Simulation summary

Formula	Space group	System	Theory	Remark	Result
4H-SiC	P63mc	interstitial C next to interstitial H, 4H polytype, charge 0, Cs symmetry, local vibrational mode: the 7th highest of 7, in a phonon gap	DFT (r2SCAN)	-	kinetic energy distribution (KED) fraction for the H atom in the defect 0.02; polar angle θ of the displacement relative to c (defect C) 19 °
adsorbate-free Ir(111)	-	F atom (bonded to C; one of 6 alike) of intact adsorbed hexafluoroacetylacetone (enol), coverage 0.98 per nm²	r2SCAN on r2SCAN+rVV10 geometries	-	Bader atomic charge q(F) in the electronic ground state -0.67 e; Bader charge of F with the core hole (hole charge included) 0.05 e; number of electrons gained by the adsorbate on core-hole formation from Bader analysis, which overestimates the charge transfer 0.50; difference between the highest and lowest initial-state F 1s shifts of like atoms 0.63 eV
the gas-phase dissociative electron attachment e⁻ + HNC → CN⁻ + H	-	parent molecule: hydrogen isocyanide	B2GP-PLYP-D3(BJ)//ωB97X-D3(BJ)	not checked against measurements	thermodynamic energy threshold E<sub>thr</sub> at 0 K 0.86 eV
w-Al<sub>0.67</sub>Sc<sub>0.33</sub>N:La with La at 4.17% of cation sites	-	stress-free, one quasi-random Al30Sc16La2N48 cell, lowest unconstrained path found for polarization reversal in 48 formula units	DFT (r2SCAN)	not checked against measurements	barrier height for polarization switching 60.1 meV per formula unit
gas-phase reaction Ir(EtCp)(chd) → Ir(EtCp) + chd	-	chd: 1,3-cyclohexadiene	ωB97M-V//PBE0-D3(BJ)	not checked against measurements	ΔH<sub>diss</sub>(298 K) of the bond 454.4 kJ/mol; Gibbs free energy change of the reaction at 298 K and 1 bar 386 kJ/mol; Gibbs free energy change of the reaction at 500 K and 1 bar 339 kJ/mol; Gibbs free energy change of the reaction at 700 K and 1 bar 292 kJ/mol
clean tungsten (110) surface	-	Mo(CO)6 adsorbed on a full inhibitor layer of 3-hexyne (bound by hexyne → C6H9* + ½ H2; 3.4 per nm²), 1.48 nm² cell, gas at 10 Pa	transition-state theory on optB88-vdW//r2SCAN+rVV10	not checked against measurements; with estimated vibrations	common logarithm of the fraction of sites occupied by the intact molecule at equilibrium at 250 °C, disregarding reactions -8.1
Ni_5/α-Al<sub>2</sub>O<sub>3</sub>(0001) (clean surface)	-	lowest form found, unreacted with the surface	rev-vdW-DF2	the same calculation in r2SCAN+rVV10 missed its lab check; the program warned about an electronic state; the flat form isn't level	E<sub>bind</sub> per atom, free-atom reference (positive = stable) 3.27 eV
AlN(10-10) surface terminated by one NH<sub>2</sub> per top-layer Al and one H per top-layer N	-	reaction N-H* + AlMe2Cl → N-AlMeCl* + CH4 (first ligand exchange), 0.93 nm² cell	transition-state theory on rev-vdW-DF2//r2SCAN+rVV10	r2SCAN+rVV10 missed its lab check on barriers	base-10 logarithm of the per-site rate (s⁻¹, per free site) of barrier crossing from the gas at 1 Torr and 300 °C 2.2; base-10 logarithm of the per-site rate (s⁻¹, per free site) of barrier crossing from the gas at 1 Torr and 400 °C 1.8; base-10 logarithm of the rate constant (s⁻¹) at 100 °C, with the adsorbed state as the initial state -2.2; base-10 logarithm of the rate constant (s⁻¹) at 200 °C, with the adsorbed state as the initial state 1.0; base-10 logarithm of the rate constant (s⁻¹) at 300 °C, with the adsorbed state as the initial state 3.1; base-10 logarithm of the rate constant (s⁻¹) at 400 °C, with the adsorbed state as the initial state 4.5
formation of Al(CH<sub>3</sub>CH(CH<sub>2</sub>)CH<sub>3</sub>)2* and acac* from (acac)Al(CH<sub>3</sub>CH(CH<sub>2</sub>)CH<sub>3</sub>)2* on CoAl(110) terminated by both Al and Co atoms	-	acac: acetylacetonate	harmonic transition-state theory on rev-vdW-DF2	this method missed its lab check on barriers; the program warned about an electronic state; DFT didn't follow the whole path	log10 of the rate constant of the forward reaction in s⁻¹ at 200 °C 3.4; log10 of the rate constant of the forward reaction in s⁻¹ at 300 °C 5.1; log10 of the rate constant of the forward reaction in s⁻¹ at 400 °C 6.2; 300 °C reverse rate constant per site at unit coverages, log10(k/s⁻¹) 4.9; log10 of the reactive sticking coefficient at 300 °C 0.0
a-TiO<sub>2</sub> with an OH site density of 4.1 sites/nm²	-	bis(ethylcyclopentadienyl)ruthenium adsorbed on a full inhibitor layer of aniline (bound by aniline + OH* → C6H6N* + H2O; 2.7 per nm²), less one molecule per cell,, 1.46 nm² cell	transition-state theory on HSE06-D3(BJ)//r2SCAN+rVV10	not checked against measurements; one patch of a glass that a learned potential made; with estimated vibrations	Arrhenius activation energy for molecular desorption (250 °C) 1.17 eV; log10 of the first-order rate constant for molecular desorption in s⁻¹ at 150 °C 4.3; log10 of the first-order rate constant for molecular desorption in s⁻¹ at 250 °C 7.0; log10 of the first-order rate constant for molecular desorption in s⁻¹ at 350 °C 8.8
hydroxylated monoclinic ZrO2(-111), with 4.5 bridging OH per nm²	-	surface O atom (bonded to 2 H and Zr; donating an H bond to O, donating an H bond to S; 0.6 Å above the adsorbate-free surface's top heavy atom) beside reacted H2S (split into SH (on Zr) and H (on O)), coverage 0.75 per nm²	r2SCAN+rVV10	other products may be lower	O–H bond length 0.98 Å; O–Zr bond length 2.34 Å; donated H-bond length (H···O) 2.01 Å; donated H-bond length (H···S) 2.39 Å
Ru<sub>2</sub>Si	Pnma	V<sub>Si</sub>	PBEsol + dilute-defect thermodynamics with r2SCAN vibrations	the same calculation in r2SCAN missed its lab check on diffusion in compounds	log10 c<sub>eq</sub> (per lattice site) at 400 °C, stoichiometric composition -20.3; log₁₀ of the thermal-equilibrium defect concentration per lattice site at 400 °C for an 0.2 at.% Ru excess -17.2; log₁₀ of the thermal-equilibrium defect concentration per lattice site at 400 °C for an 0.2 at.% Si excess -23.4
lone magnesium atom on a free-standing one-layer 1H-WSe<sub>2</sub> membrane with one missing Se atom in the top face	-	-	RPBE on r2SCAN+rVV10 geometries	the same calculation in r2SCAN+rVV10 missed its lab check; the top is a crossing of two electronic states	transition-state energy for penetration relative to the free atom 4.00 eV; energy difference between the penetration transition state and an adatom on the pristine sheet, positive if the transition state is higher 3.94 eV
amorphous InGaZnO4	-	O atom (of a hydroxyl; neighbours Ga at 1.95 Å (which has 4 O), In at 2.24 Å (6 O), In at 2.57 Å (5 O); H at 0.969 Å; 0.97 Å from the defect) at interstitial H (charge +1; as a hydroxyl; nearest metals Ga at 2.5 Å, In at 2.6 Å, In at 2.8 Å, Zn at 2.8 Å and Ga at 2.8 Å), 1 eV broadening, energy scale calibrated to ZnO's measured peak	r2SCAN with half a core hole	not checked against measurements; a learned potential made the glass	X-ray absorption cross-section σ at O K-edge peak 1 of 3 1.20 Mb; O K-edge absorption cross section at the 2nd of 3 peaks 1.32 Mb; oxygen K-edge X-ray absorption cross section at peak 3 of 3 0.65 Mb
bare CoSi2(111), ending in a Si-Co-Si trilayer	-	C atom (bonded to 3 H and Al; one of 2 alike) of intact adsorbed AlMe2(OiPr), coverage 0.91 per nm²	r2SCAN ΔSCF on r2SCAN+rVV10 geometries	its lab check passed, but had no case like this; at best metastable, as a reacted form is lower	BE(C 1s) relative to the Fermi edge with single-line experimental calibration 282.63 eV
Cl-covered Si(001)-2×1	-	reaction GeCl2(g) + Cl* → GeCl3* (insertion in a surface bond) at a surface Ge atom next to Si, 2.36 nm² cell	RPBE//r2SCAN+rVV10	not checked against measurements	activation energy from the adsorbed state 1.11 eV; barrier height measured from the separated reactants 1.26 eV; ΔE‡_rev 0.61 eV; effective barrier (largest climb from any state to a later one along the reaction path) 1.26 eV